[ωB97M-V/SMD//B3LYP-D4] the aqueous cleavage of the Si-O bond of Si(CH3)2(OH)-OSiH3 (a cluster model of a low-k organosilicate) by HF with H3PO4, 3 further explicit waters, etchant at 1 mol/L, its parts already together, associative path (remark: this method missed its lab check): maximum Gibbs energy rise from the reactants or any minimum to a later transition state at 25 °C = 74.2 kJ/mol, log10 of the per-bond transition state theory rate in s⁻¹ at 25 °C with 1 M preformed etchant complex = -0.2
[harmonic transition-state theory on rev-vdW-DF2] the reaction cyclo[C(CH2CH3)CH2CH2CH2CH]* → cyclo[C(CH2CH3)CH2CH2CHCH]* + H* on Al-terminated NiAl(100) (remark: this method missed its lab check on barriers): log10 of the forward rate constant in s⁻¹ at 200 °C = 5.1, log10 of the forward rate constant in s⁻¹ at 300 °C = 6.5, log10 of the forward rate constant in s⁻¹ at 400 °C = 7.5, 300 °C reverse rate constant per site at unit coverages, log10(k/s⁻¹) = 2.6, log10 of the reactive uptake coefficient per gas-surface collision at T = 300 °C = 0.0
[RPBE//rev-vdW-DF2] CH3OH adsorbed on Mo(321) precovered with 1.8 acac per nm², 1.67 nm² cell, acac: acetylacetonate (remark: the same calculation in rev-vdW-DF2 missed its lab check on clean surfaces; the layer has a lower arrangement that the search missed; the clean surface's cell may differ in width): change in adsorbate binding energy from the clean surface (positive = weakened, negative = strengthened) = 0.03 eV
[HSE06 hybrid DFT] GaAlSb2 (P-4m2, no. 115), Pd substitutional on Al, an ordered alloy (remark: spin-orbit coupling matters here, and is left out; may be too deep; less sure for a partly filled d or f shell): E(−1/0) - E_VBM = 0.50 eV, E_CBM - E(−1/0) = 0.60 eV
[PBEsol on rescaled r2SCAN geometries] TaP (I41md, no. 109), free-standing [100] nanowire (d = 1.7 nm), 48 atoms per repeat, as Ta24P24, 300 K, current along the wire (remark: not checked against measurements; another spin state competes): ballistic conductance at -0.2 eV relative to the Fermi level = 5.33 G₀, ballistic conductance at -0.1 eV relative to the Fermi level = 5.15 G₀, ballistic conductance at +0.1 eV relative to the Fermi level = 7.25 G₀, ballistic conductance at +0.2 eV relative to the Fermi level = 6.92 G₀
[HSE06 on r2SCAN geometries] amorphous indium gallium zinc oxide with an atomic ratio of In:Ga:Zn = 4:1:1, O atom (bonded to 1 In and 2 Zn; 3.34 Å from the defect) at an O vacancy (charge +2; the missing O was bonded to 2 In and 1 Ga; nearest metals In at 2.3 Å, Ga at 2.6 Å, In at 2.8 Å, Zn at 3.0 Å and In at 3.8 Å) (remark: such values missed their lab check; a learned potential made the glass): C_Q(¹⁷O) = 5.81 MHz
[PBEsol ΔSCF on r2SCAN+rVV10 geometries] bare Ru(0001) surface, N atom (bonded to O and Co, and to 2 Ru of the surface) of intact adsorbed Co(CO)3(NO), coverage 0.99 per nm² (remark: not checked against measurements; partly dissociated, with a bond stretched by over 18%): N 1s BE shift (adsorbate-free surface WF added, ref. N bound to O and Co in Co(CO)3(NO) gas) = -4.21 eV
[RPBE] VSi2 (P6222, no. 180), C40 structure, in shear on (0001) along [01-10], other stresses relaxed: Cauchy shear stress at 1.4% shear strain = 1.82 GPa, Cauchy shear stress at 3.5% shear strain = 4.54 GPa, Cauchy shear stress at 7% shear strain = 8.98 GPa, Cauchy shear stress at 10.5% shear strain = 13.2 GPa, Cauchy shear stress at 14% shear strain = 17.1 GPa, Cauchy shear stress at 17.5% shear strain = 20.1 GPa
[rev-vdW-DF2] AlHBr* → AlBr* + H* on the Al-terminated D0₂₃ ZrAl3(110) surface (remark: this method missed its lab check): barrier height from the adsorbed reactant to the transition state = 0.27 eV
[r2SCAN meta-GGA] amorphous Ga-Zn oxide (Ga:Zn = 1:5), Zn atom (bonded to 4 O at 1.90 to 2.07 Å) (the lower in coupling of 2 such), defect-free, quenched sample 3 (remark: such values missed their lab check; a learned potential made the glass): QCC C_Q for Zn-67 = 21.9 MHz, ηQ = 0.47
[harmonic transition-state theory on RPBE//rev-vdW-DF2] CH2F2* dissociation to CHF2* + H* at the (100) surface of rhodium: 300 °C reverse rate constant per site at unit coverages, log10(k/s⁻¹) = 6.3, log10 of the reactive uptake coefficient per gas-surface collision at T = 300 °C = -9.8
[r2SCAN meta-GGA] amorphous indium zinc oxide with an atomic In:Zn ratio of 2:1, Zn atom (bonded to 4 O at 1.88 to 2.06 Å), defect-free, quenched sample 8 (remark: such values missed their lab check; a learned potential made the glass): QCC C_Q for Zn-67 = -22.9 MHz, ηQ = 0.71
[TASK] Cu on Ga's site with added H near the interface of amorphous HfO2 on amorphous InGaZnO4, 3.1 Å into the amorphous InGaZnO4 from interface 1 (remark: one site in one model; shallow levels aren't counted): q(EF = E_VBM), a-InGaZnO4 = 1 e, stable defect charge for the Fermi level at the bottom of the conduction band of amorphous InGaZnO4 = 0.00 e
[r2SCAN meta-GGA] fluorite CaF2, vacancy on the Ca sublattice next to an Al substitutional on Ca, in the lowest form on its migration path (remark: a rival form or path lies close; not checked against measurements): lowest principal value of the elastic dipole tensor for q = -1, EF = E_VBM (positive = expansive) = 3.2 eV, intermediate principal value of the force dipole tensor (elastic dipole, positive for dilation of the crystal) in the -1 charge state, EF at the valence band top = 4.7 eV, P_max(q = -1, EF = E_VBM), largest eigenvalue of the elastic dipole tensor (positive = expansion) = 6.2 eV
[r2SCAN on HSE06 geometries] 4H-SiC, Pd substitutional on Si, 4H polytype, charge 0, spin 1, on the hexagonal site of Si, about Cs symmetry, nucleus: C with 3 Si at 1.84 to 1.85 Å and 1 Pd at 2.10 Å, 2.1 Å from the atom with the most spin (remark: the ground state is unsure; in a test radical the isotropic part was over 25% off the all-electron value): ¹³C Fermi contact term a = 36.6 MHz, ¹³C anisotropic hyperfine parameter b (A∥ = a + 2b) = 14.2 MHz
[LDA on r2SCAN+rVV10 geometries] Rh(111)/Pca2_1-Hf0.5Zr0.5O2(111)/Rh(111) junction in short circuit, 6 cation planes thick, ordered alloy, fcc Rh strained to fit the film, abrupt single-domain model, polarization counted from cubic fluorite, with 1/2 F added for each outermost cation at its top interface, polarized away from the top interface (remark: the same calculation in HSE06 missed its lab check): electron Schottky barrier height with polarization pointing away from the interface = 1.79 eV, Schottky barrier for electrons ΦBn (P toward the contact) = 1.86 eV, hole barrier Φh at the interface with negative bound polarization charge = 2.21 eV, hole SBH at the interface on the head side of the polarization vector = 2.13 eV
[PBEsol on HSE06 geometries] HfZrO4 (Pc, no. 7), native O interstitial next to a Si substitutional on Hf, polar orthorhombic phase, Hf and Zr in alternate (001) planes, charge -1, spin 1/2, about C1 symmetry, nucleus: Hf with 7 O at 2.04 to 2.22 Å, 3.42 Å from the atom with the most spin (remark: this charge is never the stable one; the isotropic part lacks core polarization): A_iso(¹⁷⁷Hf) = -8.58 MHz, ¹⁷⁷Hf anisotropic hyperfine parameter b (A∥ = a + 2b) = 1.37 MHz
[r2SCAN meta-GGA] amorphous indium gallium zinc oxide with an atomic ratio of In:Ga:Zn = 2:1:1, H atom (neighbours In at 1.87 Å (which has 5 O), In at 2.06 Å (4 O); nearest O at 2.58 and 2.61 Å) at an O vacancy holding one H (charge -1; as H on metal; the missing O was bonded to 3 In and 1 Zn; nearest metals In at 1.8 Å, In at 2.1 Å, Zn at 2.2 Å, In at 2.3 Å and Ga at 3.2 Å) (remark: such values missed their lab check, which had only other elements; a learned potential made the glass; it may ionize in a larger cell; metals trap two of the electrons, and in HSE06 such forms are almost never as stable as charge +1): nuclear quadrupole coupling constant C_Q of ²H = 0.038 MHz, ηQ = 0.46
[RPBE] C_Si at the coincidence-site-lattice interface between Si-terminated NiSi2(111) and O-terminated α-quartz SiO2(0001), one solute atom per 0.88 nm², matched at 7:4 surface cells, rotated by 19.1°, SiO2 strained by 2.4% and 2.4% (remark: the same calculation in r2SCAN missed its lab check; an idealized interface, with no sites tried inside the SiO2; the partner has distorted; may depend strongly on the coverage; the conductor would break within itself first; the bare oxygen-rich face may have a lower form): Rice-Wang embrittlement energy per solute atom, signed negative for embrittlers and positive for cohesion enhancers, solute ending up on the NiSi2 fracture surface = -0.46 eV
[r2SCAN meta-GGA] amorphous indium gallium oxide with an atomic In:Ga ratio of 2:1, O atom (bonded to 3 In; 2.44 Å from the defect) at interstitial H (charge -1; as a hydroxyl; nearest metals In at 2.6 Å, In at 2.6 Å, In at 2.8 Å, In at 2.9 Å and In at 3.3 Å) (remark: such values missed their lab check; a learned potential made the glass; metals trap two of the electrons, and in HSE06 such forms are almost never as stable as charge +1): C_Q(¹⁷O) = 4.06 MHz, ηQ = 0.55
[G0W0@ωB97X-D3(BJ)//ωB97X-D3(BJ)] gaseous GeH2(NH3), name: amminedihydridogermanium: IE of occupied level 1, numbered from the top with degenerate levels merged = 7.9 eV, IE of occupied level 2, numbered from the top with degenerate levels merged = 10.4 eV, IE of occupied level 3, numbered from the top with degenerate levels merged = 12.7 eV, IE of occupied level 4, numbered from the top with degenerate levels merged = 16.8 eV, IE of occupied level 5, numbered from the top with degenerate levels merged = 18.5 eV
[r2SCAN-D4//ωB97X-D3(BJ)] the reactant complex of the gas-phase oxidative addition NiCl2 + CH3CH2I → Ni(C2H5)Cl2I, triplet (remark: not checked against measurements): relative enthalpy at 298 K (vs. separated reactants) = -71.6 kJ/mol
[HISS] V_O with 2 added F near the a-HfO2/a-SiO2 interface, 2.0 Å into the amorphous HfO2 from interface 1 (remark: one site in one model; a metastable level in HSE06; involves a charge at which the stack's own anions bond to each other; the same calculation in HSE06 missed its lab check): +2/+1 trap level above the valence band edge of amorphous HfO2 = 2.14 eV
[HSE06-D3(BJ)//r2SCAN+rVV10] pristine rutile GeO2(110), etch step CHF3(g) → CHF2 (on 1 O) + F (on 1 Ge) (CHF3 breaking its C-F bond), 1.07 nm² cell (remark: sensitive to the slab's thickness): computed thin-slab energy gap before the reaction step, taking surface states into account = 3.49 eV, E_HOMO (slab, before reaction, vs. vacuum) = -9.17 eV, E_LUMO (slab, before reaction, vs. vacuum) = -5.68 eV, computed electronic gap of the thin slab model at the TS geometry, counting surface states = 3.53 eV, computed energy gap Eg of the thin slab with its surface states after reaction, before product desorption = 3.55 eV
[RPBE on r2SCAN geometries] α-cristobalite SiO2(101) slab bearing 4.9 fluorine atoms per square nanometer, recoil ejection of SiF from the surface, kick 50° from the outward normal at a random open azimuth to the group SiF as a whole, which has 3 Si-O bonds to the surface and whose Si lies 1.45 Å below the highest atom, 1.63 nm² cell at 0 K (remark: not checked against measurements): energy cost of removing a neutral SiF group with both fragment and surface held rigid = 14.74 eV
[harmonic transition-state theory on optB88-vdW//rev-vdW-DF2] the reaction SiHCl3* → SiCl3* + H* on Co/Si-terminated CoSi(100) precovered with 1.9 (Cp) per nm², 1.56 nm² cell (remark: the same calculation in rev-vdW-DF2 missed its lab check on clean surfaces' barriers; may be too fast, as any rise to the separated fragments isn't counted): log10 of the forward rate constant in s⁻¹ at 200 °C = 7.6, log10 of the forward rate constant in s⁻¹ at 300 °C = 8.5, log10 of the forward rate constant in s⁻¹ at 400 °C = 9.1
[PBEsol on HSE06 geometries] BN (F-43m, no. 216), vacancy on the N sublattice next to a Mg substitutional on B, charge +1, spin 1/2, about C3v symmetry, nucleus: Mg with 3 N at 1.91 Å, part of the defect, 2.48 Å from the atom with the most spin (remark: the isotropic part lacks core polarization): isotropic HFCC of magnesium-25 = -38.3 MHz, b(²⁵Mg) = (A∥ − a)/2 = -4.74 MHz
[ωB97X-D3(BJ)] gaseous LaCl2(OSiMe3)⁻, doublet, anion of: dichloro(trimethylsiloxo)lanthanum: net atomic charge of lanthanum in the Hirshfeld scheme = 0.31 e, partial charge per Cl atom (Hirshfeld) = -0.43 e, Hirshfeld group charge on the trimethylsiloxy ligand = -0.46 e, integrated spin density on the La atom (Hirshfeld partitioning) = 0.94, Hirshfeld spin population on each Cl atom = 0.01, Hirshfeld spin density on the trimethylsiloxo ligand = 0.03
[DD-PBE0 on HSE06 geometries] monoclinic ZrO2 (P21/c, no. 14), Os substitutional on Zr, charge +2, spin 1, about C1 symmetry, nucleus: Zr with 7 O at 2.04 to 2.27 Å, 3.46 Å from the atom with the most spin: Voronoi spin population of the atom = 0.004 electrons
[r2SCAN+rVV10] pristine Al(111), gain peak (mostly the antisymmetric C-H stretch of CH3 bonded to N; the 5th highest in wavenumber of 5 such) in the infrared difference spectrum (after less before, reacting groups only, field normal to the surface, 20 cm-1 line width) of the step Hf(NMe2)4 → Hf(NMe2)3* + NMe2*, 1.1 nm² cell (remark: not checked against measurements; the product may have lower forms): IR band strength gained per cell, quoted for a single line with the same peak height = 39 km/mol
[DFT (PBEsol)] (2×1) reconstruction of clean Ge(001), band of the rock of SiH2 bonded to C and Ge (mixed with the rock of CH3 bonded to Si; one mode per cell) at the reacting site after the step SiH3CH3(g) → SiH2CH3* + H* (at the two atoms of one dimer (bare Ge and bare Ge)), 2.6 nm² cell (remark: the product may have lower forms): ω_harm = 413 cm-1
[PBEsol on r2SCAN geometries] one excess Sn atom in amorphous carbon hydrogenated to 36 at.% H, charge +1, Fermi level at mid-gap, mean over cells' lowest sites (remark: not checked against measurements; the glass is a bond-switching model; charge or spin leaves the guest in some cells): dissolution energy relative to bulk Sn = 2.49 eV, E_sol vs. isolated Sn atom = -1.08 eV